Q: What does r²SCAN+rVV10 + transition-state theory with a kT/h prefactor give for an O vacancy near the interface of SiO2-on-Si(001) (structure model 2) (1.4 Å into the Si from interface 1, total charge 0, reaction: Si-Si + NH3 → Si-NH2 + H-Si) (remark: one path at one site in one model; the bonds that change differ from those named; may include a change elsewhere in the stack; not checked against measurements)?
A: The lg(kf/s⁻¹), ZPE-corrected, at 125 °C is 0.7, the lg(kf/s⁻¹), ZPE-corrected, at 400 °C is 5.9, the zero-point-corrected log10 of the reverse reaction rate in s⁻¹ at 125 °C is 3.3 and the zero-point-corrected log10 of the reverse reaction rate in s⁻¹ at 400 °C is 7.5.

Task: estimate the r²SCAN + transition-state theory with a kT/h prefactor result for O-vacancy defect near the interface of an amorphous SiO2 film on amorphous InGaZnO4 (model #2) (1.3 Å into the amorphous InGaZnO4 from interface 2, total charge +2, reaction: H in the O vacancy + H on a nearby anion → the vacancy + H2) (remark: one path at one site in one model; the reactants have a lower arrangement; not checked against measurements).
Answer: lg(kf/s⁻¹), ZPE-corrected, at 125 °C 10.9 and lg(kf/s⁻¹), ZPE-corrected, at 400 °C 11.9

Task: estimate the HISS + transition-state theory with a kT/h prefactor result for an interfacial Si dangling bond with two Si and one O neighbours at SiO2 on Si0.75Ge0.25(001) coherently strained to Si (0.7 Å into the Si0.75Ge0.25 from interface 2, total charge 0, reaction: Si• + H2 → Si-H + H) (remark: one path at one site in one model; the released atom ends up bonded, not free; the same calculation in HSE06 missed its lab check).
Answer: lg(kf/s⁻¹), ZPE-corrected, at 125 °C 6.7, lg(kf/s⁻¹), ZPE-corrected, at 400 °C 9.5, zero-point-corrected log10 of the reverse reaction rate in s⁻¹ at 125 °C 7.0 and zero-point-corrected log10 of the reverse reaction rate in s⁻¹ at 400 °C 9.6

Task: estimate the r²SCAN + transition-state theory with a kT/h prefactor result for an O vacancy near the interface of SiO2 on 4H-SiC(11-20) (0.0 Å into the amorphous SiO2 from interface 1, total charge 0, reaction: Si-Si + H2 → Si-H + H-Si) (remark: one path at one site in one model; may include a change elsewhere in the stack; the reactants have a lower arrangement; not checked against measurements).
Answer: lg(kf/s⁻¹), ZPE-corrected, at 125 °C -10.0 and lg(kf/s⁻¹), ZPE-corrected, at 400 °C -0.4